Simulation summary

formula	space group	method	result
AlB2-type NbB2	-	PBEsol	resistivity at 300 K of a square wire 8 nm wide 15.9 μΩ cm
Na3MgP	P4/nmm	PBEsol	resistivity at 300 K of a square wire 8 nm wide 32.4 μΩ cm
gamma-MoC	-	PBEsol	resistivity at 300 K of a square wire 8 nm wide 19.2 μΩ cm
Ca2AgN	P-1	PBEsol	resistivity at 300 K of a square wire 8 nm wide 50.5 μΩ cm
ScTiB4	P6/mmm	PBEsol	resistivity at 300 K of a square wire 8 nm wide 17.1 μΩ cm
LiPdBe4	F-43m	PBEsol	resistivity at 300 K of a square wire 8 nm wide 25.3 μΩ cm
YB2C2	P4/mbm	PBEsol	resistivity at 300 K of a square wire 8 nm wide 31.2 μΩ cm
LiTi3N4	Pm-3m	PBEsol	resistivity at 300 K of a square wire 8 nm wide 27.8 μΩ cm
Tb2Ni6InAl9	P6/mmm	PBEsol	resistivity at 300 K of a square wire 8 nm wide 13.1 μΩ cm
MgNi3B2	P6_222	PBEsol	resistivity at 300 K of a square wire 8 nm wide 45.0 μΩ cm
KZr5N6	P-3m1	PBEsol	resistivity at 300 K of a square wire 8 nm wide 40.9 μΩ cm
Dy2CuAg	Fm-3m	PBEsol	resistivity at 300 K of a square wire 8 nm wide 27.2 μΩ cm
Zr2AsP	P6_3/mmc	PBEsol	resistivity at 300 K of a square wire 8 nm wide 49.1 μΩ cm
V2CrFe	Fm-3m	PBEsol	resistivity at 300 K of a square wire 8 nm wide 33.2 μΩ cm
Y5RhAu9	Cm	PBEsol	resistivity at 300 K of a square wire 8 nm wide 35.4 μΩ cm
WC-type VN	-	PBEsol	resistivity at 300 K of a square wire 8 nm wide 67.4 μΩ cm
rock-salt ScSe	Fm-3m	PBEsol	resistivity at 300 K of a square wire 8 nm wide 47.5 μΩ cm
In3GeO6	Cmc21	PBEsol	resistivity at 300 K of a square wire 8 nm wide 56.7 μΩ cm
HoRu3B2	P6/mmm	PBEsol	resistivity at 300 K of a square wire 8 nm wide 28.0 μΩ cm
Sr2N	R-3m	PBEsol	resistivity at 300 K of a square wire 8 nm wide 30.4 μΩ cm
PtTe	R-3m	PBEsol	resistivity at 300 K of a square wire 8 nm wide 21.9 μΩ cm
SrCo2Al9	P6/mmm	PBEsol	resistivity at 300 K of a square wire 8 nm wide 25.9 μΩ cm
Pd5CuZn3	I4mm	PBEsol	resistivity at 300 K of a square wire 8 nm wide 22.0 μΩ cm
Sc2Au3Ga5	Cmc2_1	PBEsol	resistivity at 300 K of a square wire 8 nm wide 27.4 μΩ cm
Y3Se2S	Immm	PBEsol	resistivity at 300 K of a square wire 8 nm wide 31.1 μΩ cm
Ir3Bi2S2	R-3m	PBEsol	resistivity at 300 K of a square wire 8 nm wide 58.2 μΩ cm
MgCu2Ge	Cmcm	PBEsol	resistivity at 300 K of a square wire 8 nm wide 13.2 μΩ cm
Ta9W	Cmmm	PBEsol	resistivity at 300 K of a square wire 8 nm wide 17.3 μΩ cm
Y2GaAl5	Amm2	PBEsol	resistivity at 300 K of a square wire 8 nm wide 18.9 μΩ cm
LiZn3	R32	PBEsol	resistivity at 300 K of a square wire 8 nm wide 18.2 μΩ cm
hexagonal MoP	-	r2SCAN	resistivity at 300 K of a square wire 8 nm wide 17.2 μΩ cm; Drude lifetime of the electrons at 300 K in r2SCAN, with any correction for spin-orbit coupling 14.5 fs; phonon-limited resistivity at 77 K by Ziman's formula in r2SCAN, with any correction for spin-orbit coupling 0.96 μΩ cm; plasma energy in r2SCAN, with any correction for spin-orbit coupling 5.51 eV; rise of the phonon-limited resistivity with temperature at 300 K in r2SCAN, with any correction for spin-orbit coupling 0.411 % per K; ratio of the highest to the lowest resistivity by direction in r2SCAN, with any correction for spin-orbit coupling 1.38
Ti5Si2C3 MAX phase	-	PBEsol	resistivity at 300 K of a square wire 8 nm wide 25.3 μΩ cm